Simulation summary

## WTiSiGe [Pmm2]
DFT (r2SCAN) results
ρ(300 K): 30 μΩ cm

## ScZrRu₂ [I4/mmm]
r2SCAN+rVV10 results
N(E) within ~0.4 eV of E_F: 0.457 states/eV per atom

## WIr₂ [Cmcm]
hybrid DFT (HSE06) results
N(E) within ~0.2 eV of E_F: 0.419 states/eV per atom

## Na₂LiMoF₆ [Fm3̄m]
hybrid DFT (HSE06) results
computed energy band gap: 3.4 eV

## CsNbS₂ [P6̄m2]
DFT (r2SCAN) results
remark: doubtful: the gap is so narrow that the bands may be inverted
CBM effective mass: 0.76 mₑ

## V2Se [P4/nmm]
rev-vdW-DF2 results
ΔH_f: -0.4 eV atom⁻¹

## LuVO₄ [Cmcm]
r2SCAN+D3(BJ)-ATM results
static dielectric constant ε_0: 11

## La₆TlIn₃ [Pmm2]
PET-OMAD-S (machine-learned potential) results
ΔH_f: -0.5 eV atom⁻¹